Simulation summary

Task: estimate the r2SCAN's bands fitted to HSE06's (with spin-orbit coupling) result for Ga₂TeSe₂ (I4₁md).
Answer: bandgap of the input band structure (HSE06 with SOC) 2.33 eV